Calculated properties

We ran SevenNet-0 (machine-learned potential) on RbNaH₂Cl₄ [I422] (remark: without LO-TO splitting) and found that its top zone-centre optical mode is 821 cm-1.

When Li₂AlGaSe₄ [I4̄] is calculated with PET-OMAD-S (machine-learned potential), the formation energy is -0.97 eV atom⁻¹.

We ran DD-PBE0 on CsYTlInI₆ [R3] and found that its computed energy band gap is 4.04 eV.

We ran PET-OMat-S (machine-learned potential) on AlCo3Pt2 [P2/m] and found that its lowest optical phonon frequency at Γ (imaginary shown as negative) is 70.94 cm-1.

When delafossite silver aluminum oxide [R3̄m] (at a pressure of 12 GPa) is calculated with LDA, the computed min. direct gap is 2.665 eV.

When La₃Zn₂Ga [P4/mmm] (-0.75% (100) biaxial strain) is calculated with HSE06 (remark: without LO-TO splitting), the top zone-centre optical mode is 120 cm-1.

We ran MACE-MPA-0 (machine-learned potential) on TaHfInC [P3̄m1] and found that its K_0 is 163 GPa.

When mercuric telluride [F4̄3m] (uniaxial strain ∥ [111]: +1%) is calculated with rev-vdW-DF2, the energy relative to the unstrained structure is 0.477 meV atom⁻¹ and the uniaxial stress σ (positive in tension) is 0.423 GPa.

We ran HSE06 on YAu₄CuGa₂ [P4/mmm] (remark: doubtful: it includes the strain energy of another functional's geometry) and found that its formation energy is -0.37 eV atom⁻¹.

When AlWCN [P3m1] is calculated with AM05, the average volume per atom is 11.7 Å3/atom.

When Sr₂GeI₆ [R3̄m] is calculated with HSE06+D3(BJ), the formation energy is -1.68 eV atom⁻¹.

When Ge₅Si₃ [Pm] (+1.2% (001) biaxial strain) is calculated with Tersoff (force field), the average volume per atom is 22.0 Å3/atom.